α-Al2O3 (space group R-3c, #167), Al monovacancy, most stable geometry for each charge state / DFT-HSE06 (remark: the supercell may bias an open shell's anisotropy; not checked against measurements) / change in formation energy per unit tensile biaxial strain in the (001) plane for charge state -2 with the Fermi level at the valence band maximum -232 meV/% / strain sensitivity of the defect formation energy under [100] uniaxial tensile stress, signed minimum over orientations (q = -2, Fermi level at VBM) -95 meV/% / maximum strain derivative of the defect formation energy over orientations, uniaxial tension along [100], charge state -2, Fermi level at the VBM -68 meV/%
wet-etch step in which aqueous H2O2 breaks the Si-O bond of the SiO2 cluster model Si(OH)F2-OSiH3 while keeping its own O-O bond, extra explicit waters: 3, etchant: 1 M, mechanism: associative / r2SCAN-D4/SMD//B3LYP-D4 (remark: this method missed its lab check; the change with temperature is unreliable) / log10 of the pseudo-first-order Eyring rate constant per bond in s⁻¹ at 80 °C and 1 mol/L etchant 2.1
amorphous InGaZnO4 (cooled at 3 K/ps), O atom (bonded to 2 Ga and 1 Zn; 2.31 Å from the defect) at an O vacancy (charge 0; the missing O was bonded to 2 Ga and 1 Zn; nearest metals Ga at 1.4 Å, Zn at 1.4 Å, Ga at 2.1 Å, Zn at 3.5 Å and Zn at 3.6 Å) / LAK on r2SCAN geometries (remark: such values missed their lab check; a learned potential made the glass) / ¹⁷O quadrupole coupling constant (C_Q) -5.94 MHz
Ru (space group P63/mmc, #194), unsupported (0001) film with a thickness of 1.49 nm, made, 7-atomic-layer film with current flowing along [1-100] at 300 K / DFT-r2SCAN (remark: not checked against measurements) / ballistic-limit G/W 30.0 G₀/nm / area-normalized ballistic conductance 1.56 ×10¹⁵ S/m² / ballistic conductance per unit area relative to bulk 1.11 / σ/σ_bulk in the constant relaxation time approximation with τ = τ_bulk 0.907
reaction Mo((CH3)3CN)2(N(CH3)2)2* → Mo((CH3)3CN)2(CH3NCH2)(N(CH3)2)* + H* on Mo(110) precovered with 1.7 N(CH3)2 per nm², periodic surface cell of 1.75 square nanometres / harmonic transition-state theory on rev-vdW-DF2 (remark: this method missed its lab check on clean surfaces' barriers; may be too fast, as any rise to the separated fragments isn't counted) / log10 of the forward rate coefficient in s⁻¹ at 200 °C 9.0 / log10 of the forward rate coefficient in s⁻¹ at 300 °C 9.7 / log10 of the forward rate coefficient in s⁻¹ at 400 °C 10.2 / log10 of the reactive uptake coefficient at 300 °C, excluding site blocking by the layer 0.0
quartz (SiO2) (space group P3221, #154), native O interstitial, total magnetic moment 1 μB for q = -1 and 0 μB for q = -2, metastable configuration at q = -2 / DD-r2SCAN / ΔQ (-1/-2) 9.74 amu^½ Å / max. atomic displacement, -1/-2 1.19 Å
the aqueous cleavage of the Si-O bond of SiF3-OSiH3 (a cluster model of SiO2) by water (helped by H2PO4⁻), 3 further explicit waters, etchant at 1 mol/L, an alternative to the lowest path found, associative path / r2SCAN-D4/SMD//B3LYP-D4 (remark: this method missed its lab check) / largest free energy barrier at 25 °C measured from the reactants or any preceding minimum 49.5 kJ/mol
C–Cu pair (neutral atoms, isolated), state: lowest found, energy reference: free atoms / scalar-relativistic PBE0 (remark: not checked against measurements) / interatomic potential energy U(r) at r = 0.4 Å 703.1 eV / interatomic potential energy U(r) at r = 0.45 Å 507.5 eV / interatomic potential energy U(r) at r = 0.5 Å 362.4 eV / interatomic potential energy U(r) at r = 0.6 Å 187.3 eV / interatomic potential energy U(r) at r = 0.7 Å 101.7 eV / interatomic potential energy U(r) at r = 0.8 Å 57.95 eV
SiH overlayer on the Si-terminated (011) face of IrSi (b < a < c axis setting), periodic surface cell of 1.57 square nanometres / RPBE//rev-vdW-DF2 (remark: not checked against measurements; at best metastable in rev-vdW-DF2) / average formation energy per adsorbate with respect to SiH4 and H2 gases, 5.1 adsorbates/nm² -0.84 eV / average formation energy per adsorbate with respect to SiH4 and H2 gases, 10.2 adsorbates/nm² -0.30 eV
gas-phase ion-pair formation e⁻ + W(tBu)Cl5 → W(tBu)Cl4⁺ + Cl⁻ + e⁻ / r2SCAN-D4//ωB97X-D3(BJ) (remark: not checked against measurements; a ground state's spin is unsure) / thermodynamic energy threshold E_thr at 0 K 6.20 eV
H/Si(100)-(2×1) (1 ML, one H per dimer atom), surface Si atom (bonded to H and 2 Si, and to Br of the adsorbate; level with the adsorbate-free surface's top heavy atom; one of 2 alike) beside reacted Br2 (split into 2 × Br (on Si)), at a coverage of 0.85/nm² / HSE06 ΔSCF on r2SCAN+rVV10 geometries (remark: its lab check passed, but had no case like this; other products may be lower) / Si 2p3/2 binding energy (referenced to the vacuum level of the adsorbate-free surface, calibrated to one measured line) 104.88 eV / ΔBE(Si 2p3/2) vs. the substrate peak 0.96 eV
SiC (space group F-43m, #216), perfect 0° (screw) dislocation, 1/2⟨110⟩ dislocation, line along ⟨110⟩, most stable core structure found, dipole array with a core–core distance of 15 Å / dielectric-dependent r2SCAN hybrid on r2SCAN geometries (remark: the same calculation in HSE06 missed its lab check) / E_HOMO − E_VBM(bulk), with bulk E_g = 2.6 eV 0.45 eV / lowest unoccupied state above the bulk valence band maximum, for a bulk band gap of 2.6 eV 2.69 eV
gaseous In(SiH3)2, name: bis(silyl)indium / binary-encounter-Bethe (BEB) theory on Hartree-Fock orbitals with an ωB97M-V threshold (remark: not checked against measurements) / peak electron-impact TICS 13.7 Å² / electron kinetic energy at the ionisation cross-section peak (E_peak) 59 eV
gas-phase ion-pair formation e⁻ + Ge(OH)(Me-amd) → Ge(Me-amd)⁺ + OH⁻ + e⁻, Me-amd: N,N'-dimethylacetamidinato / PBE0-D3(BJ)//ωB97X-D3(BJ) (remark: not checked against measurements) / thermodynamic energy threshold E_thr at 0 K 8.15 eV
the reaction CH2OH* → HCHO* + H* on Si-terminated Mo3Si(110) / rev-vdW-DF2 (remark: this method missed its lab check) / energy barrier for the surface reaction from the adsorbed initial state 0.78 eV
gas-phase reaction SiEt4 → SiHEt3 + C2H4 / PBE0-D3(BJ) / size of the imaginary frequency along the reaction coordinate at the transition state 829 cm-1 / C···H separation in the TS structure for the bond undergoing scission 1.416 Å / Si···C separation in the TS structure for the bond undergoing scission 2.313 Å / Si-H distance of the forming bond at the TS 1.625 Å
amorphous In2O3 (a-In2O3), O atom (bonded to 4 In; to 3 In without the defect; 2.96 Å from the defect) at an O vacancy (charge +2; the missing O was bonded to 4 In; nearest metals In at 2.1 Å, In at 2.2 Å, In at 2.3 Å, In at 2.7 Å and In at 3.5 Å) / DFT-r2SCAN (remark: such values missed their lab check; a learned potential made the glass; the structure isn't a minimum in HSE06; includes a lasting rearrangement of the glass) / ¹⁷O quadrupole coupling constant (C_Q) 3.22 MHz / electric-field-gradient (EFG) asymmetry η 0.09
Ag5 cluster on freestanding monolayer MoS2 with one in 16 top S atoms missing, adsorbed without reacting with the surface / rev-vdW-DF2 (remark: the same calculation in r2SCAN+rVV10 missed its lab check; the flat form isn't level) / energy of the heaped or upright form less the flat-lying form -0.51 eV
amorphous Ga-Zn oxide (Ga:Zn = 1:1), O atom (bonded to 2 Ga and 1 Zn at 1.82 to 1.96 Å), defect-free, quenched sample 1 / LAK on r2SCAN geometries (remark: such values missed their lab check; a learned potential made the glass) / ¹⁷O quadrupole coupling constant (C_Q) 5.23 MHz
RuAl (space group Pm-3m), free-standing 1.05 nm thick (110) film, 5 atomic layers, with 7.9 O atoms/nm² adsorbed in an ordered layer on the top face, 300 K, current along [1-10] / RPBE on rescaled r2SCAN geometries (remark: not checked against measurements; functionals differ widely on its moments) / ballistic-limit G/W 10.6 G₀/nm / area-normalized ballistic conductance 0.770 ×10¹⁵ S/m² / ballistic conductance per unit area relative to bulk 0.580 / σ/σ_bulk in the constant relaxation time approximation with τ = τ_bulk 0.361 / ballistic conductance normalised by that of the bare film for the same transport direction 0.849
interstitial oxygen in a monoclinic ZrO2(010) stack between TiN(001) electrodes, N = 9.2×10¹³ cm⁻², inside the electrode at 4.1 Å from interface 1 / LAK (remark: one site in one model; the defect moves or rebonds away from this site; only metastable here; only its sign was checked against measurements) / shift in electron barrier height (positive if the EWF increases) 0.02 eV
hydroxylated monoclinic HfO2(-111), with 2.3 terminal OH and 2.3 bridging OH per nm², O atom (bonded to Mo) of intact adsorbed MoO2Cl2, coverage 0.76 per nm² / r2SCAN ΔSCF on r2SCAN+rVV10 geometries (remark: its lab check passed, but had no case like this) / O 1s binding energy (referenced to the vacuum level of the adsorbate-free surface, calibrated to one measured line) 535.96 eV / ΔBE(O 1s) vs. the substrate peak 0.75 eV / initial-state contribution to the substrate-referenced oxygen 1s binding-energy shift 1.12 eV / O 1s core-level shift from the substrate line (final-state part only) -0.37 eV
WSe2 multilayer with 3 layers ordered AbA, BaB, AbA from bottom to top, stacking listed bottom to top, anions in uppercase / r2SCAN+rVV10 (remark: not checked against measurements) / VBM at Γ relative to the vacuum level above -5.126 eV / proportion of the valence-band-edge state localised in layer 1 from the bottom 21 % / proportion of the valence-band-edge state localised in layer 2 from the bottom 58 % / proportion of the valence-band-edge state localised in layer 3 from the bottom 21 % / energy of the conduction band bottom at 0.53 of the Γ-to-K line with the top-side vacuum level set to zero -3.791 eV / layer 1 contribution to the CBM (layers counted from the bottom) 25 %
amorphous indium gallium zinc oxide with an atomic ratio of In:Ga:Zn = 3:2:1, Ga atom (bonded to 5 O; to 6 O without the defect; 2.32 Å from the defect) at an O vacancy (charge +2; the missing O was bonded to 2 In and 2 Ga; nearest metals In at 2.2 Å, Ga at 2.2 Å, Ga at 2.3 Å, In at 2.4 Å and In at 3.0 Å) / HSE06 on r2SCAN geometries (remark: such values missed their lab check; a learned potential made the glass; includes a lasting rearrangement of the glass) / NQCC C_Q for Ga-71 -3.9 MHz
WSi2 (tungsten silicide) (space group I4/mmm, #139), unsupported (101) film with a thickness of 1.19 nm, made, 12 atomic layers thick, Si surface and W subsurface layers on each side, 0.99 Å apart before relaxation / DFT-r2SCAN / g(E_F), electronic density of states per atom at the Fermi level 0.432 states/(eV atom)
monoclinic ZrO2 (space group P21/c, #14), W at the Zr position, spin state with total moment 1 μB for defect charge +1 and 2 μB for defect charge 0 / HSE06 + one-dimensional multiphonon theory (remark: other routes probably dominate; such values missed their lab check badly, and real capture can be far faster) / σ_n (direct multiphonon, 300 K, q = +1) 4.1e-16 cm² / σ_n (direct multiphonon, 150 K, q = +1) 5e-16 cm² / σ_n (direct multiphonon, 450 K, q = +1) 4.9e-16 cm² / direct multiphonon rate coefficient for electron capture at T = 300 K into the defect with initial charge q = +1 2.8e-09 cm³/s / apparent activation energy for thermally activated electron capture, from σ_n(T) near 300 K, capture at charge +1 0.01 eV
vanadium substituent on the Mo sublattice of unsupported monolayer 2H-MoSe2 / DFT-HSE06 (remark: a hybrid suits the metal reservoir poorly; a lower bound, as the guest's own compounds aren't counted; not checked against measurements) / formation energy at q = 0 under molybdenum-rich conditions with body-centered cubic vanadium as the V source 0.18 eV / formation energy at q = 0 under selenium-rich conditions with body-centered cubic vanadium as the V source -2.13 eV
gaseous Ta(NEt2)2, name: bis(diethylamido)tantalum / PBE0-D3(BJ)//ωB97X-D3(BJ) (remark: not checked against measurements) / vertical ionization potential 5.42 eV
Mg single atom + V_Se(top) + V_Se(bottom), same column, in free-standing 1H-MoSe2 monolayer / r2SCAN+rVV10 (remark: not checked against measurements) / out-of-plane migration barrier through the layer from the landing site 2.22 eV
W-site Ge in free-standing 2H-WS2 single layer / DFT-HSE06 (remark: such values missed their lab check) / (+1/0) CTL above the VBM 0.24 eV / (+1/0) CTL below the CBM 2.12 eV / absolute (+1/0) transition level (vacuum level = 0) -5.87 eV / (0/−1) CTL above the VBM 1.16 eV / (0/−1) CTL below the CBM 1.21 eV / absolute (0/-1) transition level (vacuum level = 0) -4.96 eV
Si3Ge (P-4m2) with B on 3.12% of the Ge sites (3.8×10²⁰ cm⁻³), ordered alloy, periodic array of neutral dopants, at the undoped r2SCAN lattice, no spin-orbit coupling / HSE06 on r2SCAN geometries (remark: not checked against measurements) / folding-corrected band slope dE/dk at the Fermi surface relative to the undoped band's 1 / unfolded spectral weight at the Fermi level 99 % / contribution of boron orbitals to the band on the Fermi surface (FS) 1.0 % / wavefunction weight of the undoped band on the replaced atom at k_F 1.1 %
reaction CH2FCH2(g) → CH2F(g) + CH2(g), parent molecule: 2-fluoroethyl radical / ωB97M-V//ωB97X-D3(BJ) (remark: not checked against measurements) / bond dissociation energy at 0 K 4.30 eV